Computed values

crystal, symmetry, method, density of electronic states g(E) within roughly 0.2 eV on either side of the Fermi level [states/eV per atom]
CaFe2PAs, I4mm, LDA, 0.439